Crystal & Symmetry & Case & Theory & Remark & Result \\
\hline
MgPt2Al & - & (001) film, about 10 Å thick (on the ordered crystal's own axes), with Zn for the outermost Mg & optB88-vdW & doubtful & N(E) within ~0.2 eV of EF 0.417 states/eV per atom \\
(0001)-oriented MnCu2 surface & P-3m1 & slab thickness = 6.2 Å & LDA & doubtful & N(E) within ~0.2 eV of EF 1.386 states/eV per atom \\
AuCuSn2 & P-3m1 & (10-10) surface, 11.0 Å film & PBE+D3 & - & N(E) within ~0.2 eV of EF 0.436 states/eV per atom \\
TiNb2CN2 & I4mm & (110) surface, 6.6 Å film & GGA-PBE & - & N(E) within ~0.2 eV of EF 0.438 states/eV per atom \\
(001)-oriented Sc5N4P surface & I4/m & slab thickness = 9.5 Å & LDA & doubtful & N(E) within ~0.2 eV of EF 0.024 states/eV per atom \\
(100)-oriented InBi surface & P4/nmm & slab thickness = 12.4 Å & GGA-PBEsol & doubtful & N(E) within ~0.2 eV of EF 0.569 states/eV per atom \\
(10-10)-oriented CoFe surface & R-3m & slab thickness = 3.6 Å & GGA-PBEsol & doubtful & N(E) within ~0.2 eV of EF 1.211 states/eV per atom \\
ZrN & P6_3/mmc & - & GGA-PBE & - & N(E) within ~0.2 eV of EF 0.275 states/eV per atom \\
(11-20)-oriented ordered CuTe0.5Se0.5 surface & P-6m2 & slab thickness = 4.1 Å & GGA-PBE & - & N(E) within ~0.2 eV of EF 1.016 states/eV per atom \\
(11-20)-oriented TaP surface & P-6m2 & slab thickness = 11.5 Å & WC & - & N(E) within ~0.2 eV of EF 0.432 states/eV per atom \\
(001)-oriented FeB-type HfSi surface & Pnma & slab thickness = 13.1 Å & revPBE & - & N(E) within ~0.2 eV of EF 0.597 states/eV per atom \\
alpha-Ti & P63/mmc & (0001) surface, 11.6 Å film & r²SCAN & - & N(E) within ~0.2 eV of EF 1.380 states/eV per atom \\
(001)-oriented NiAl2 surface & Immm & slab thickness = 4.0 Å & r²SCAN & - & N(E) within ~0.2 eV of EF 0.701 states/eV per atom \\
(110)-oriented ordered W0.5Mo0.5GeSi surface & P4mm & slab thickness = 9.3 Å & GGA-PBEsol & - & N(E) within ~0.2 eV of EF 0.601 states/eV per atom \\
hcp Co & P63/mmc & (0001) surface, 9.9 Å film & GGA-PBE & - & N(E) within ~0.2 eV of EF 0.937 states/eV per atom; spin polarization near the Fermi level -67.10 %; highest spin moment of any atom 1.763 μB \\
(010)-oriented TiTa surface & Cmmm & slab thickness = 13.7 Å & GGA-PBEsol & - & N(E) within ~0.2 eV of EF 1.729 states/eV per atom \\
(010)-oriented W2MoGeSi5 surface & Cm & slab thickness = 9.1 Å & r²SCAN & - & N(E) within ~0.2 eV of EF 0.471 states/eV per atom \\
CuZn & R-3m & - & GGA-PBEsol & - & N(E) within ~0.2 eV of EF 0.272 states/eV per atom; ⟨vF⟩ 11.55 10⁵ m/s \\
TaMoS4 & Pm & - & optB88-vdW & - & N(E) within ~0.2 eV of EF 0.438 states/eV per atom \\
NbW2Mo2 & C2/m & (100) surface, 13.1 Å film & GGA-PBE & - & N(E) within ~0.2 eV of EF 0.686 states/eV per atom \\
ordered Hf0.5Ti0.5Si & Pmn2_1 & - & optB88-vdW & - & N(E) within ~0.2 eV of EF 0.272 states/eV per atom \\
(110)-oriented Sc2CN surface & P4/mmm & slab thickness = 6.9 Å & GGA-PBE & - & N(E) within ~0.2 eV of EF 0.532 states/eV per atom \\
(001)-oriented orthorhombic NiGe surface & - & slab thickness = 5.7 Å & GGA-PBE & - & N(E) within ~0.2 eV of EF 0.547 states/eV per atom \\
InSb & - & (100) film, ≈14-Å-thick layer & WC & - & N(E) within ~0.2 eV of EF 0.481 states/eV per atom \\
(110)-oriented CrFeB8 surface & P2/m & slab thickness = 7.4 Å & GGA-PBE & doubtful & N(E) within ~0.2 eV of EF 0.304 states/eV per atom \\
FeSe & P4/nmm & sheet, 3 layers thick & LDA & doubtful & N(E) within ~0.2 eV of EF 0.735 states/eV per atom \\
(100)-oriented Ni2Al5 surface & C2/m & slab thickness = 13.3 Å & r²SCAN & - & N(E) within ~0.2 eV of EF 0.369 states/eV per atom \\
vulcanite (CuTe) & Pmmn & sheet, 3 layers thick & PBEsol+D3(BJ) & - & N(E) within ~0.2 eV of EF 0.352 states/eV per atom \\
(11-20)-oriented CdI2-type RhTe2 surface & - & slab thickness = 9.8 Å & GGA-PBE & - & N(E) within ~0.2 eV of EF 0.604 states/eV per atom \\
(010)-oriented TiNiS2 surface & Imm2 & slab thickness = 5.6 Å & r²SCAN & - & N(E) within ~0.2 eV of EF 1.081 states/eV per atom \\
(001)-oriented Co2Cu surface & P2/m & slab thickness = 18.2 Å & GGA-PBEsol & - & N(E) within ~0.2 eV of EF 1.081 states/eV per atom; spin polarization near the Fermi level -70.00 %; highest spin moment of any atom 1.734 μB \\
(110)-oriented Sc2PtZn surface & Fm-3m & slab thickness = 4.6 Å & GGA-PBE & - & N(E) within ~0.2 eV of EF 1.112 states/eV per atom \\